Computed values

Within rMGGAC, WCu$_{2}$Al [P4mm, #99] is found to have a density of states within about 0.2 eV of the Fermi level of 0.382 states/eV per atom and a mean Fermi velocity of 5.130 10⁵ m/s. Within DFT (PBEsol), BaSr2Ca3 [P4/mmm] is found to have a density of states within about 0.2 eV of the Fermi level of 1.451 states/eV per atom, a shear modulus (Hill average) of 5.49 GPa, a Young's modulus (Hill average) of 14.52 GPa, an elastic constant C11 of 14.55 GPa, an elastic constant C12 of 13.32 GPa and an elastic constant C13 of 12.50 GPa. Within DFT (PBEsol), SrAg$_{2}$PbS$_{4}$ [I$\bar{4}$2m, #121] (+0.75% uniaxial strain along [100]) is found to have a density of states within about 0.2 eV of the Fermi level of 0.533 states/eV per atom, an energy relative to the unstrained cell of 0.324 meV/atom and a uniaxial stress, positive in tension of 0.608 GPa. ZrSnSe$_{2}$Te$_{2}$ [C2/m, #12] was studied in MS0, where its density of states within about 0.2 eV of the Fermi level equals 0.357 states/eV per atom. Hf$_{2}$Ti$_{2}$Al$_{3}$ [P6/mmm, #191] was studied in DFT-LDA, where its density of states within about 0.2 eV of the Fermi level equals 0.557 states/eV per atom. BaSrPdSi [R3m, #160] was studied in rev-vdW-DF2, where its density of states within about 0.2 eV of the Fermi level equals 0.711 states/eV per atom. ScLaPt$_{2}$Al$_{2}$ [P$\bar{3}$m1, #164] was studied in r2SCAN meta-GGA, where its density of states within about 0.2 eV of the Fermi level equals 0.694 states/eV per atom. La$_{3}$ZnN$_{3}$ [P4/mmm, #123] was studied in DFT-LDA, where its density of states within about 0.2 eV of the Fermi level equals 0.430 states/eV per atom. Hf2SnS3Te3 [P3m1] was studied in DFT-LDA, where its density of states within about 0.2 eV of the Fermi level equals 0.329 states/eV per atom. Within r²SCAN+D3(BJ)-ATM, AgAl [Cmcm, #63] is found to have a density of states within about 0.2 eV of the Fermi level of 0.231 states/eV per atom. Within WC, PdAg [Fd$\bar{3}$m, #227] (remark: doubtful) is found to have a density of states within about 0.2 eV of the Fermi level of 0.523 states/eV per atom. ZrSi$_{2}$Ge [I4/mmm, #139] (on the lattice of ZrGa2Ge) was studied in DFT-LDA, where its density of states within about 0.2 eV of the Fermi level equals 0.523 states/eV per atom and its mean Fermi velocity equals 5.726 10⁵ m/s. Within r2SCAN meta-GGA, ZrTi$_{2}$NbGe$_{2}$ [P4mm, #99] is found to have a density of states within about 0.2 eV of the Fermi level of 0.739 states/eV per atom, a Drude plasma energy (mean over directions) of 3.713 eV, a Drude plasma energy (in the basal plane) of 4.168 eV, a Drude plasma energy (along c) of 2.575 eV, a resistivity times mean free path, ρλ (mean over directions) of 12.97 10⁻¹⁶ Ω m² and a resistivity times mean free path, ρλ (in the basal plane) of 10.49 10⁻¹⁶ Ω m². Within DFT (PBEsol), AgInGe$_{2}$O$_{6}$ [R3, #146] is found to have a density of states within about 0.2 eV of the Fermi level of 0.277 states/eV per atom, a shear modulus (Hill average) of 79.72 GPa, a Young's modulus (Hill average) of 206.2 GPa, an elastic constant C11 of 326.3 GPa, an elastic constant C12 of 150.9 GPa and an elastic constant C13 of 86.11 GPa. SrMgCo$_{2}$Si$_{2}$ [P$\bar{3}$m1, #164] was studied in r²SCAN+SOC, where its density of states within about 0.2 eV of the Fermi level equals 0.391 states/eV per atom, its largest spin moment on one atom equals 0.639 μB and its largest orbital moment on one atom, in size equals 0.022 μB. FeB-type HfSi [Pnma] (+1.12% shear strain between [010] and [100]) was studied in HSE06 hybrid DFT, where its density of states within about 0.2 eV of the Fermi level equals 0.170 states/eV per atom, its energy relative to the unstrained cell equals 1.050 meV/atom and its shear stress equals 1.765 GPa. Within DFT (PBEsol), Ni$_{2}$PdSn [Cmcm, #63] (on the lattice of Ni2AuSn) is found to have a density of states within about 0.2 eV of the Fermi level of 0.671 states/eV per atom. TiVSi [P4/nmm, #129] (+2% uniaxial strain along [100], other dimensions held) was studied in DFT (PBEsol), where its density of states within about 0.2 eV of the Fermi level equals 0.543 states/eV per atom, its energy relative to the unstrained cell equals 3.363 meV/atom and its uniaxial stress, positive in tension equals 3.650 GPa. ZnTaN$_{2}$ [I4$_{1}$/amd, #141] was studied in HSE06 hybrid DFT, where its density of states within about 0.2 eV of the Fermi level equals 0.163 states/eV per atom. Mn3Si [Fm-3m] (-1.2% uniaxial strain along [001]) was studied in MN15-L, where its density of states within about 0.2 eV of the Fermi level equals 0.856 states/eV per atom, its mean Fermi velocity equals 3.148 10⁵ m/s, its spin polarisation near the Fermi level equals -31.37 % and its largest spin moment on one atom equals 3.006 μB. In experiments on unstrained Mn3Si (Heusler type, Fm-3m), the ordered moment is 2 μB (for Mn, Mn I site, approximate). Within r2SCAN meta-GGA, SrZrAu$_{2}$ [P4/mmm, #123] is found to have a density of states within about 0.2 eV of the Fermi level of 0.808 states/eV per atom and a mean Fermi velocity of 3.702 10⁵ m/s. Within MVS, NiAu2CuSn2 [Immm] (at 16 GPa) is found to have a density of states within about 0.2 eV of the Fermi level of 0.351 states/eV per atom. Within TASK, CaIr2O6 [P-31m] is found to have a density of states within about 0.2 eV of the Fermi level of 0.642 states/eV per atom, a spin polarisation near the Fermi level of 41.59 % and a largest spin moment on one atom of 0.645 μB. Within r2SCAN meta-GGA, GaAl$_{3}$N$_{2}$As$_{2}$ [Cmm2, #35] is found to have a density of states within about 0.2 eV of the Fermi level of 0.131 states/eV per atom. BaScIn$_{2}$ [P4/mmm, #123] (on the lattice of BaYIn2) was studied in DFT (PBEsol), where its density of states within about 0.2 eV of the Fermi level equals 0.804 states/eV per atom and its mean Fermi velocity equals 3.770 10⁵ m/s. V3TaRu2 [P4/mmm] was studied in r2SCAN meta-GGA, where its density of states within about 0.2 eV of the Fermi level equals 1.107 states/eV per atom, its Drude plasma energy (mean over directions) equals 4.305 eV, its Drude plasma energy (in the basal plane) equals 4.374 eV, its Drude plasma energy (along c) equals 4.164 eV, its resistivity times mean free path, ρλ (mean over directions) equals 9.378 10⁻¹⁶ Ω m² and its resistivity times mean free path, ρλ (in the basal plane) equals 9.528 10⁻¹⁶ Ω m². W$_{2}$Cr$_{3}$Fe [Amm2, #38] (on the lattice of W2Cr3Mo) was studied in r²SCAN+rVV10, where its density of states within about 0.2 eV of the Fermi level equals 0.713 states/eV per atom, its spin polarisation near the Fermi level equals 31.28 % and its largest spin moment on one atom equals 2.516 μB. Zr$_{4}$Zn$_{3}$In [P4/mmm, #123] (on the lattice of Zr4Au3In) was studied in r2SCAN meta-GGA, where its density of states within about 0.2 eV of the Fermi level equals 0.838 states/eV per atom. Sc$_{4}$SnC$_{2}$Sb [P$\bar{6}$m2, #187] was studied in r²SCAN+D3(BJ)-ATM+SOC, where its density of states within about 0.2 eV of the Fermi level equals 0.344 states/eV per atom. Within WC, V3WRu2 [P4/mmm] is found to have a density of states within about 0.2 eV of the Fermi level of 0.994 states/eV per atom. HfZrCO [P4/mmm] was studied in r2SCAN meta-GGA, where its density of states within about 0.2 eV of the Fermi level equals 0.345 states/eV per atom, its mean Fermi velocity equals 7.805 10⁵ m/s, its shear modulus (Hill average) equals 135.4 GPa, its Young's modulus (Hill average) equals 342.1 GPa, its elastic constant C11 equals 387.4 GPa and its elastic constant C12 equals 221.3 GPa. TaNi$_{5}$ [Cmmm, #65] (-2.25% biaxial strain in the (001) plane) was studied in HISS, where its density of states within about 0.2 eV of the Fermi level equals 0.393 states/eV per atom, its energy relative to the unstrained cell equals 12.66 meV/atom and its mean in-plane stress, positive in tension equals -8.136 GPa.